Relaxed structures from a DFT study of SiH2I2 adsorbed on Si-terminated tetragonal WSi2(112) precovered with 6.4 CH per nm²

They can include metastable forms and reference structures, such as a clean host or a free molecule. Learned potentials proposed many of the starting structures, and made any amorphous part.

A slab (C8H10I2Si61W24), relaxed in rev-vdW-DF2 with the first 48 atoms held:
105
Lattice="12.8777 0 0 -3.2607 9.6582 0 0 0 27.5" pbc="T T F"
Si 3.079 3.092 6
Si 9.518 3.092 6
Si -0.154 6.311 6
Si 6.285 6.311 6
Si 3.051 9.531 6
Si 9.49 9.531 6
Si 5.51 2.3 6.67
Si 11.949 2.3 6.67
Si 2.276 5.519 6.67
Si 8.715 5.519 6.67
Si -0.957 8.739 6.67
Si 5.482 8.739 6.67
W 1.479 1.485 7.322
W 7.918 1.485 7.322
W 4.685 4.705 7.322
W 11.124 4.705 7.322
W 1.451 7.924 7.322
W 7.89 7.924 7.322
Si 3.887 0.671 7.973
Si 10.326 0.671 7.973
Si 0.654 3.89 7.973
Si 7.093 3.89 7.973
Si 3.86 7.109 7.973
Si 10.299 7.109 7.973
Si 3.085 3.098 8.643
Si 9.524 3.098 8.643
Si -0.148 6.317 8.643
Si 6.29 6.317 8.643
Si 3.057 9.537 8.643
Si 9.496 9.537 8.643
W 5.493 2.283 9.294
W 11.932 2.283 9.294
W 2.26 5.503 9.294
W 8.699 5.503 9.294
W -0.973 8.722 9.294
W 5.465 8.722 9.294
Si 1.462 1.468 9.946
Si 7.901 1.468 9.946
Si 4.668 4.688 9.946
Si 11.107 4.688 9.946
Si 1.435 7.907 9.946
Si 7.874 7.907 9.946
Si 3.893 0.676 10.616
Si 10.332 0.676 10.616
Si 0.66 3.896 10.616
Si 7.099 3.896 10.616
Si 3.866 7.115 10.616
Si 10.304 7.115 10.616
W 3.102 3.082 11.283
W 6.275 6.304 11.284
W 3.058 9.52 11.332
W 9.499 9.549 11.277
W 9.511 3.107 11.377
W -0.165 6.334 11.392
Si 5.531 2.266 11.924
Si 2.255 5.523 11.916
Si 11.938 2.284 11.978
Si 8.702 5.52 11.959
Si 5.465 8.716 11.986
Si -0.982 8.758 11.978
Si 7.862 7.937 12.441
Si 1.503 1.534 12.512
Si 4.673 4.651 12.538
Si 7.969 1.475 12.698
Si 11.156 4.753 12.742
Si 1.428 7.965 12.729
W 10.358 0.638 13.179
W 3.913 0.713 13.213
W 0.704 3.859 13.15
W 7.086 3.904 13.196
W 3.892 7.061 13.182
W 10.212 7.197 13.167
Si 2.937 3.179 13.867
Si 6.028 6.053 13.931
Si 2.995 9.528 13.94
Si 9.171 9.266 13.99
Si 9.669 3.33 14.078
Si -0.327 6.523 14.085
Si 5.658 2.303 14.427
Si 2.331 5.55 14.425
Si -0.433 2.186 14.631
Si 8.567 6.214 14.74
Si 5.981 8.629 14.696
Si -1.142 9.449 14.705
C 10.637 2.073 14.998
C 3.937 2.196 15.012
C 8.447 4.378 14.986
C 0.612 5.254 14.963
C 4.138 8.51 14.989
C -1.282 7.682 15.093
C 0.513 0.652 15.268
C 6.925 7.044 15.291
H 8.088 3.986 15.947
H 3.718 8.158 15.94
H 10.278 1.793 15.995
H 3.597 2.035 16.039
H 0.342 4.984 15.989
H 7.822 1.681 16.069
H -1.612 7.286 16.062
H 0.15 0.271 16.244
H 6.499 6.605 16.215
H 6.198 0.374 17.427
Si 7.396 1.253 17.424
I 9.28 0.022 18.433
I 6.812 3.283 18.69

A slab (C8H10I2Si61W24), relaxed in rev-vdW-DF2 with the first 48 atoms held:
105
Lattice="12.8777 0 0 -3.2607 9.6582 0 0 0 27.5" pbc="T T F"
Si 3.079 3.092 6
Si 9.518 3.092 6
Si -0.154 6.311 6
Si 6.285 6.311 6
Si 3.051 9.531 6
Si 9.49 9.531 6
Si 5.51 2.3 6.67
Si 11.949 2.3 6.67
Si 2.276 5.519 6.67
Si 8.715 5.519 6.67
Si -0.957 8.739 6.67
Si 5.482 8.739 6.67
W 1.479 1.485 7.322
W 7.918 1.485 7.322
W 4.685 4.705 7.322
W 11.124 4.705 7.322
W 1.451 7.924 7.322
W 7.89 7.924 7.322
Si 3.887 0.671 7.973
Si 10.326 0.671 7.973
Si 0.654 3.89 7.973
Si 7.093 3.89 7.973
Si 3.86 7.109 7.973
Si 10.299 7.109 7.973
Si 3.085 3.098 8.643
Si 9.524 3.098 8.643
Si -0.148 6.317 8.643
Si 6.29 6.317 8.643
Si 3.057 9.537 8.643
Si 9.496 9.537 8.643
W 5.493 2.283 9.294
W 11.932 2.283 9.294
W 2.26 5.503 9.294
W 8.699 5.503 9.294
W -0.973 8.722 9.294
W 5.465 8.722 9.294
Si 1.462 1.468 9.946
Si 7.901 1.468 9.946
Si 4.668 4.688 9.946
Si 11.107 4.688 9.946
Si 1.435 7.907 9.946
Si 7.874 7.907 9.946
Si 3.893 0.676 10.616
Si 10.332 0.676 10.616
Si 0.66 3.896 10.616
Si 7.099 3.896 10.616
Si 3.866 7.115 10.616
Si 10.304 7.115 10.616
W 3.087 3.082 11.333
W 9.527 3.109 11.275
W -0.134 6.304 11.281
W 3.041 9.524 11.284
W 6.278 6.326 11.378
W 9.48 9.553 11.393
Si 2.297 5.487 11.925
Si -0.98 8.744 11.919
Si 5.494 2.278 11.982
Si 11.924 2.318 11.979
Si 8.706 5.504 11.978
Si 5.467 8.738 11.964
Si 7.892 1.498 12.439
Si 11.148 4.755 12.512
Si 1.437 7.872 12.54
Si 1.458 1.526 12.732
Si 4.738 4.695 12.701
Si 7.921 7.971 12.744
W 3.92 0.627 13.185
W 10.241 0.755 13.167
W 0.683 3.93 13.209
W 7.129 3.856 13.171
W 3.848 7.124 13.198
W 10.345 7.079 13.153
Si 3.026 3.092 13.938
Si -0.296 6.404 13.864
Si 2.795 9.277 13.931
Si 9.201 2.826 13.984
Si 12.581 0.084 14.086
Si 6.427 6.54 14.073
Si 2.431 5.522 14.441
Si -0.897 8.766 14.43
Si 9.198 5.398 14.629
Si 6.003 2.187 14.673
Si 11.764 3.01 14.701
Si 5.332 9.425 14.738
C 4.165 2.08 14.996
C 7.388 5.281 15
C 0.699 5.404 14.994
C 5.208 7.588 14.991
C -2.62 8.472 14.965
C 11.625 1.243 15.093
C 6.96 0.614 15.286
C 10.157 3.87 15.266
H 4.874 7.16 15.946
H 3.748 1.748 15.957
H 7.005 5.01 15.991
H 0.357 5.238 16.019
H 9.984 8.198 15.989
H 11.293 0.847 16.061
H 6.52 0.175 16.203
H 9.795 3.481 16.239
I 3.633 4.796 17.516
I 1.146 8.056 17.609
H 4.3 7.863 18.345
Si 3.131 6.973 18.572
H 2.891 6.727 20.018

A slab (C8H10I2Si61W24), relaxed in rev-vdW-DF2 with the first 48 atoms held:
105
Lattice="12.8777 0 0 -3.2607 9.6582 0 0 0 27.5" pbc="T T F"
Si 3.079 3.092 6
Si 9.518 3.092 6
Si -0.154 6.311 6
Si 6.285 6.311 6
Si 3.051 9.531 6
Si 9.49 9.531 6
Si 5.51 2.3 6.67
Si 11.949 2.3 6.67
Si 2.276 5.519 6.67
Si 8.715 5.519 6.67
Si -0.957 8.739 6.67
Si 5.482 8.739 6.67
W 1.479 1.485 7.322
W 7.918 1.485 7.322
W 4.685 4.705 7.322
W 11.124 4.705 7.322
W 1.451 7.924 7.322
W 7.89 7.924 7.322
Si 3.887 0.671 7.973
Si 10.326 0.671 7.973
Si 0.654 3.89 7.973
Si 7.093 3.89 7.973
Si 3.86 7.109 7.973
Si 10.299 7.109 7.973
Si 3.085 3.098 8.643
Si 9.524 3.098 8.643
Si -0.148 6.317 8.643
Si 6.29 6.317 8.643
Si 3.057 9.537 8.643
Si 9.496 9.537 8.643
W 5.493 2.283 9.294
W 11.932 2.283 9.294
W 2.26 5.503 9.294
W 8.699 5.503 9.294
W -0.973 8.722 9.294
W 5.465 8.722 9.294
Si 1.462 1.468 9.946
Si 7.901 1.468 9.946
Si 4.668 4.688 9.946
Si 11.107 4.688 9.946
Si 1.435 7.907 9.946
Si 7.874 7.907 9.946
Si 3.893 0.676 10.616
Si 10.332 0.676 10.616
Si 0.66 3.896 10.616
Si 7.099 3.896 10.616
Si 3.866 7.115 10.616
Si 10.304 7.115 10.616
W 3.1 3.084 11.281
W 6.275 6.303 11.283
W 3.058 9.521 11.333
W 9.5 9.548 11.275
W 9.511 3.107 11.378
W -0.166 6.335 11.394
Si 5.531 2.268 11.93
Si 2.252 5.523 11.918
Si 11.939 2.285 11.977
Si 8.7 5.518 11.966
Si 5.468 8.715 11.978
Si -0.981 8.758 11.979
Si 7.865 7.934 12.437
Si 1.503 1.536 12.511
Si 4.673 4.652 12.535
Si 7.975 1.475 12.699
Si 11.152 4.75 12.745
Si 1.43 7.968 12.735
W 10.364 0.634 13.169
W 3.915 0.715 13.214
W 0.7 3.86 13.153
W 7.083 3.903 13.2
W 3.893 7.061 13.181
W 10.213 7.195 13.171
Si 2.936 3.186 13.858
Si 6.029 6.053 13.931
Si 3.012 9.539 13.934
Si 9.168 9.262 13.99
Si 9.658 3.321 14.08
Si -0.328 6.524 14.088
Si 2.33 5.557 14.429
Si 5.666 2.303 14.451
Si -0.45 2.179 14.629
Si 8.562 6.202 14.741
Si 5.986 8.629 14.674
Si -1.154 9.446 14.691
C 10.618 2.058 14.999
C 3.933 2.205 15.002
C 8.446 4.367 15.004
C 0.611 5.254 14.964
C 4.149 8.508 14.97
C -1.278 7.682 15.102
C 0.507 0.651 15.268
C 6.927 7.048 15.29
H 3.76 8.165 15.936
H 10.237 1.78 15.989
H 3.575 2.056 16.026
H 8.098 3.953 15.96
H 0.347 4.988 15.993
H -1.615 7.286 16.068
H 0.151 0.266 16.244
H 6.49 6.612 16.211
H 1.266 9.072 16.289
Si 1.69 9.241 17.707
I 6.619 1.407 17.775
I 2.616 7.112 18.516
H 0.574 9.633 18.608

A slab (C8H10I2Si61W24), relaxed in rev-vdW-DF2 with the first 48 atoms held:
105
Lattice="12.8777 0 0 -3.2607 9.6582 0 0 0 27.5" pbc="T T F"
Si 3.079 3.092 6
Si 9.518 3.092 6
Si -0.154 6.311 6
Si 6.285 6.311 6
Si 3.051 9.531 6
Si 9.49 9.531 6
Si 5.51 2.3 6.67
Si 11.949 2.3 6.67
Si 2.276 5.519 6.67
Si 8.715 5.519 6.67
Si -0.957 8.739 6.67
Si 5.482 8.739 6.67
W 1.479 1.485 7.322
W 7.918 1.485 7.322
W 4.685 4.705 7.322
W 11.124 4.705 7.322
W 1.451 7.924 7.322
W 7.89 7.924 7.322
Si 3.887 0.671 7.973
Si 10.326 0.671 7.973
Si 0.654 3.89 7.973
Si 7.093 3.89 7.973
Si 3.86 7.109 7.973
Si 10.299 7.109 7.973
Si 3.085 3.098 8.643
Si 9.524 3.098 8.643
Si -0.148 6.317 8.643
Si 6.29 6.317 8.643
Si 3.057 9.537 8.643
Si 9.496 9.537 8.643
W 5.493 2.283 9.294
W 11.932 2.283 9.294
W 2.26 5.503 9.294
W 8.699 5.503 9.294
W -0.973 8.722 9.294
W 5.465 8.722 9.294
Si 1.462 1.468 9.946
Si 7.901 1.468 9.946
Si 4.668 4.688 9.946
Si 11.107 4.688 9.946
Si 1.435 7.907 9.946
Si 7.874 7.907 9.946
Si 3.893 0.676 10.616
Si 10.332 0.676 10.616
Si 0.66 3.896 10.616
Si 7.099 3.896 10.616
Si 3.866 7.115 10.616
Si 10.304 7.115 10.616
W 3.099 3.084 11.28
W 6.274 6.304 11.285
W 3.06 9.52 11.334
W 9.5 9.548 11.275
W 9.511 3.107 11.379
W -0.165 6.333 11.392
Si 5.53 2.267 11.926
Si 2.253 5.525 11.916
Si 11.939 2.285 11.978
Si 8.7 5.518 11.964
Si 5.467 8.716 11.982
Si -0.981 8.757 11.977
Si 7.865 7.936 12.438
Si 1.503 1.536 12.512
Si 4.671 4.652 12.54
Si 7.973 1.476 12.7
Si 11.153 4.75 12.744
Si 1.43 7.965 12.732
W 10.363 0.636 13.171
W 3.915 0.711 13.208
W 0.701 3.86 13.153
W 7.08 3.903 13.199
W 3.893 7.065 13.187
W 10.214 7.195 13.166
Si 2.94 3.188 13.857
Si 6.028 6.053 13.936
Si 3 9.533 13.94
Si 9.174 9.265 13.984
Si 9.658 3.323 14.079
Si -0.325 6.522 14.086
Si 5.663 2.299 14.444
Si 2.335 5.548 14.426
Si -0.447 2.178 14.629
Si 8.568 6.207 14.735
Si 5.976 8.624 14.67
Si -1.143 9.445 14.699
C 10.62 2.061 15.001
C 3.928 2.185 14.99
C 8.442 4.372 14.996
C 0.615 5.256 14.966
C 4.138 8.519 14.995
C -1.282 7.68 15.094
C 0.513 0.65 15.268
C 6.935 7.053 15.284
H 10.242 1.789 15.994
H 3.555 2.004 16.001
H 8.09 3.962 15.952
H 0.348 4.985 15.992
H 3.719 8.217 15.964
H -1.613 7.283 16.062
H 0.15 0.26 16.239
H 6.515 6.615 16.21
I 4.322 4.941 17.544
I 6.786 1.661 17.614
H 3.677 1.907 18.477
Si 4.853 2.804 18.633
H 5.175 3.054 20.061

A slab (C8H10I2Si61W24), relaxed in rev-vdW-DF2 with the first 48 atoms held:
105
Lattice="12.8777 0 0 -3.2607 9.6582 0 0 0 27.5" pbc="T T F"
Si 3.079 3.092 6
Si 9.518 3.092 6
Si -0.154 6.311 6
Si 6.285 6.311 6
Si 3.051 9.531 6
Si 9.49 9.531 6
Si 5.51 2.3 6.67
Si 11.949 2.3 6.67
Si 2.276 5.519 6.67
Si 8.715 5.519 6.67
Si -0.957 8.739 6.67
Si 5.482 8.739 6.67
W 1.479 1.485 7.322
W 7.918 1.485 7.322
W 4.685 4.705 7.322
W 11.124 4.705 7.322
W 1.451 7.924 7.322
W 7.89 7.924 7.322
Si 3.887 0.671 7.973
Si 10.326 0.671 7.973
Si 0.654 3.89 7.973
Si 7.093 3.89 7.973
Si 3.86 7.109 7.973
Si 10.299 7.109 7.973
Si 3.085 3.098 8.643
Si 9.524 3.098 8.643
Si -0.148 6.317 8.643
Si 6.29 6.317 8.643
Si 3.057 9.537 8.643
Si 9.496 9.537 8.643
W 5.493 2.283 9.294
W 11.932 2.283 9.294
W 2.26 5.503 9.294
W 8.699 5.503 9.294
W -0.973 8.722 9.294
W 5.465 8.722 9.294
Si 1.462 1.468 9.946
Si 7.901 1.468 9.946
Si 4.668 4.688 9.946
Si 11.107 4.688 9.946
Si 1.435 7.907 9.946
Si 7.874 7.907 9.946
Si 3.893 0.676 10.616
Si 10.332 0.676 10.616
Si 0.66 3.896 10.616
Si 7.099 3.896 10.616
Si 3.866 7.115 10.616
Si 10.304 7.115 10.616
W 3.1 3.084 11.28
W 6.275 6.304 11.282
W 3.059 9.52 11.334
W 9.5 9.548 11.275
W 9.511 3.106 11.379
W -0.166 6.335 11.393
Si 5.531 2.267 11.929
Si 2.251 5.524 11.916
Si 11.939 2.284 11.977
Si 8.701 5.518 11.966
Si 5.468 8.715 11.978
Si -0.981 8.758 11.981
Si 7.866 7.934 12.437
Si 1.503 1.535 12.512
Si 4.673 4.654 12.533
Si 7.974 1.475 12.7
Si 11.152 4.75 12.746
Si 1.429 7.968 12.736
W 10.364 0.633 13.169
W 3.916 0.716 13.217
W 0.699 3.861 13.153
W 7.083 3.904 13.198
W 3.893 7.061 13.183
W 10.213 7.193 13.17
Si 2.935 3.185 13.853
Si 6.029 6.053 13.929
Si 3.015 9.539 13.934
Si 9.171 9.262 13.988
Si 9.656 3.319 14.079
Si -0.33 6.529 14.09
Si 2.327 5.553 14.425
Si 5.668 2.309 14.451
Si -0.452 2.18 14.628
Si 8.564 6.199 14.739
Si 5.988 8.626 14.674
Si -1.148 9.458 14.707
C 10.617 2.057 14.999
C 3.936 2.214 15.001
C 8.443 4.365 15.001
C 0.608 5.256 14.965
C 4.15 8.507 14.977
C -1.279 7.691 15.102
C 0.504 0.653 15.264
C 6.929 7.046 15.289
H 3.76 8.168 15.945
H 10.237 1.779 15.99
H 3.571 2.07 16.023
H 8.095 3.952 15.958
H 0.338 4.981 15.99
H -1.618 7.298 16.069
H 0.154 0.271 16.244
H 6.493 6.608 16.209
H 1.462 9.003 16.256
I 6.663 1.549 17.674
Si 1.747 9.367 17.671
H 2.328 8.259 18.476
I 2.889 0.409 18.699

A slab (C8H8Si60W24), relaxed in rev-vdW-DF2 with the first 48 atoms held:
100
Lattice="12.8777 0 0 -3.2607 9.6582 0 0 0 27.5" pbc="T T F"
Si 3.079 3.092 6
Si 9.518 3.092 6
Si -0.154 6.311 6
Si 6.285 6.311 6
Si 3.051 9.531 6
Si 9.49 9.531 6
Si 5.51 2.3 6.67
Si 11.949 2.3 6.67
Si 2.276 5.519 6.67
Si 8.715 5.519 6.67
Si -0.957 8.739 6.67
Si 5.482 8.739 6.67
W 1.479 1.485 7.322
W 7.918 1.485 7.322
W 4.685 4.705 7.322
W 11.124 4.705 7.322
W 1.451 7.924 7.322
W 7.89 7.924 7.322
Si 3.887 0.671 7.973
Si 10.326 0.671 7.973
Si 0.654 3.89 7.973
Si 7.093 3.89 7.973
Si 3.86 7.109 7.973
Si 10.299 7.109 7.973
Si 3.085 3.098 8.643
Si 9.524 3.098 8.643
Si -0.148 6.317 8.643
Si 6.29 6.317 8.643
Si 3.057 9.537 8.643
Si 9.496 9.537 8.643
W 5.493 2.283 9.294
W 11.932 2.283 9.294
W 2.26 5.503 9.294
W 8.699 5.503 9.294
W -0.973 8.722 9.294
W 5.465 8.722 9.294
Si 1.462 1.468 9.946
Si 7.901 1.468 9.946
Si 4.668 4.688 9.946
Si 11.107 4.688 9.946
Si 1.435 7.907 9.946
Si 7.874 7.907 9.946
Si 3.893 0.676 10.616
Si 10.332 0.676 10.616
Si 0.66 3.896 10.616
Si 7.099 3.896 10.616
Si 3.866 7.115 10.616
Si 10.304 7.115 10.616
W 3.087 3.082 11.335
W 9.527 3.109 11.275
W -0.132 6.303 11.284
W 3.041 9.523 11.283
W 6.278 6.327 11.376
W 9.479 9.553 11.391
Si 2.297 5.487 11.926
Si -0.98 8.743 11.918
Si 5.493 2.276 11.983
Si 11.923 2.318 11.978
Si 8.706 5.504 11.977
Si 5.468 8.738 11.962
Si 7.891 1.497 12.437
Si 11.147 4.755 12.512
Si 1.438 7.873 12.54
Si 1.456 1.528 12.731
Si 4.741 4.694 12.691
Si 7.921 7.97 12.744
W 3.919 0.627 13.188
W 10.239 0.754 13.167
W 0.679 3.934 13.213
W 7.129 3.854 13.17
W 3.852 7.122 13.198
W 10.345 7.079 13.152
Si 3.025 3.099 13.945
Si -0.296 6.399 13.867
Si 2.797 9.275 13.926
Si 9.2 2.825 13.984
Si 12.579 0.085 14.084
Si 6.426 6.543 14.075
Si 2.43 5.518 14.431
Si -0.902 8.772 14.426
Si 9.194 5.398 14.627
Si 5.998 2.184 14.671
Si 11.761 3.01 14.702
Si 5.331 9.425 14.74
C 4.164 2.083 14.995
C 7.384 5.277 14.995
C 0.707 5.418 15.011
C 5.216 7.591 15
C -2.622 8.473 14.962
C 11.622 1.243 15.091
C 6.953 0.609 15.289
C 10.155 3.871 15.264
H 3.752 1.78 15.966
H 7.002 5.004 15.986
H 0.363 5.25 16.035
H 4.871 7.176 15.956
H 9.985 8.203 15.988
H 11.295 0.847 16.06
H 6.518 0.169 16.207
H 9.794 3.485 16.238
